Simulation summary

With r2SCAN, we obtain for V$_2$Co (I4/mcm, #140) a theoretical density of 7.171 g/cm³, an average nearest-neighbor distance ⟨d$_{NN}$⟩ of 2.402 Å, an a of 5.629 Å, a unit-cell parameter c of 4.702 Å and an average distance from the V site to its 15 nearest neighbors of 2.769 Å.
Calculations on CoNi3PtGe (P3m1) with PBEsol yield a theoretical density of 11.87 g/cm³, an average nearest-neighbor distance ⟨d$_{NN}$⟩ of 2.385 Å, an a of 4.019 Å, a unit-cell parameter c of 5.028 Å and an average distance from the Pt site to its 11 nearest neighbors of 2.607 Å.
With PBEsol, we obtain for RbFeCl3 (Pm-3m) (+0.75% uniaxial strain along [001]) a theoretical density of 3.580 g/cm³, an average nearest-neighbor distance ⟨d$_{NN}$⟩ of 2.628 Å, a shortest Rb nearest-neighbour distance of 3.426 Å, a longest Rb bond length in the first coordination shell of 3.443 Å and a mean transverse strain ε$_{trans}$ of -0.215 %.
With HSE06, we obtain for Y6ScAlN8 (P2/m) a theoretical density of 5.582 g/cm³, an average nearest-neighbor distance ⟨d$_{NN}$⟩ of 2.346 Å, an a of 5.835 Å, a unit-cell edge length b of 3.352 Å, a unit-cell parameter c of 11.07 Å and a lattice parameter β (conventional cell) of 99.78 degrees.
Calculations on SnPtS2Te2 (P2/m) with r2SCAN+D3(BJ) yield a theoretical density of 6.811 g/cm³, an average nearest-neighbor distance ⟨d$_{NN}$⟩ of 2.532 Å, an a of 6.145 Å, a unit-cell edge length b of 3.853 Å, a unit-cell parameter c of 6.572 Å and a lattice parameter β (conventional cell) of 97.20 degrees.
Calculations on Sr$_2$Zn$_3$Ge$_5$ (P$\bar{4}$m2, #115) with r2SCAN yield a theoretical density of 5.737 g/cm³, an average nearest-neighbor distance ⟨d$_{NN}$⟩ of 2.732 Å, an a of 4.604 Å, a unit-cell parameter c of 10.03 Å and a mean distance between the Ge site and its first-shell neighbors of 2.605 Å.
Calculations on LaCrCl$_2$F$_4$ (I4/mmm, #139) (alternating spin-up and spin-down (110) planes) with r2SCAN yield a theoretical density of 3.055 g/cm³ and an average nearest-neighbor distance ⟨d$_{NN}$⟩ of 2.067 Å.
With r2SCAN, we obtain for InPd$_6$Te (P4/mmm, #123) a theoretical density of 11.22 g/cm³, an average nearest-neighbor distance ⟨d$_{NN}$⟩ of 2.836 Å, an a of 4.018 Å, a unit-cell parameter c of 8.079 Å and an average distance from the In site to its 12 nearest neighbors of 2.836 Å.
With r2SCAN, we obtain for Ta$_3$CoNi$_2$Si$_3$ (P3m1, #156) a theoretical density of 9.812 g/cm³, an average nearest-neighbor distance ⟨d$_{NN}$⟩ of 2.400 Å, an a of 3.863 Å, a unit-cell parameter c of 10.52 Å and a mean distance between the Ta site and its first-shell neighbors of 2.610 Å.
With r2SCAN, we obtain for Ni2GeSe4 (Fd-3m) a theoretical density of 6.085 g/cm³, an average nearest-neighbor distance ⟨d$_{NN}$⟩ of 2.452 Å, an a of 10.34 Å and a mean distance between the Se site and its first-shell neighbors of 2.446 Å.
Calculations on Ge2Sb2Se5 (P-3m1) (P-3m1 order with 14% unlike pairs) with r2SCAN+rVV10 yield a theoretical density of 5.704 g/cm³, an average nearest-neighbor distance ⟨d$_{NN}$⟩ of 2.730 Å, an a of 3.951 Å and a unit-cell parameter c of 33.75 Å.
Calculations on PbCdSn$_2$Se$_4$ (Imma, #74) with r2SCAN yield a theoretical density of 6.762 g/cm³, an average nearest-neighbor distance ⟨d$_{NN}$⟩ of 2.961 Å, an a of 8.451 Å, a unit-cell edge length b of 8.474 Å and a unit-cell parameter c of 11.97 Å.
With PBEsol, we obtain for ScNbCu4Ga2 (P4/mmm) a theoretical density of 7.738 g/cm³, an average nearest-neighbor distance ⟨d$_{NN}$⟩ of 2.605 Å, an a of 4.207 Å, a unit-cell parameter c of 6.444 Å and an average distance from the Nb site to its 14 nearest neighbors of 2.881 Å.
With r2SCAN+rVV10, we obtain for ZrW4Se10 (P-3m1) a theoretical density of 8.309 g/cm³, an average nearest-neighbor distance ⟨d$_{NN}$⟩ of 2.574 Å, an a of 3.442 Å, a unit-cell parameter c of 31.49 Å and an average distance from the Zr site to its 6 nearest neighbors of 2.636 Å.
Calculations on NiSi$_2$ (Pnnm, #58) with r2SCAN yield a theoretical density of 4.728 g/cm³, an average nearest-neighbor distance ⟨d$_{NN}$⟩ of 2.306 Å, an a of 5.533 Å, a unit-cell edge length b of 5.597 Å, a unit-cell parameter c of 2.606 Å and an average distance from the Ni site to its 8 nearest neighbors of 2.391 Å. As measured, NiSi2 (cubic, Fm-3m) has a density of 4.83 g/cm³ (298 K).
With r2SCAN, we obtain for ordered BeHg$_3$S$_{2.5}$Se$_{1.5}$ (P3m1, #156) a theoretical density of 6.937 g/cm³, an average nearest-neighbor distance ⟨d$_{NN}$⟩ of 2.401 Å, an a of 4.048 Å, a unit-cell parameter c of 27.30 Å and an average distance from the Be site to its 4 nearest neighbors of 2.320 Å.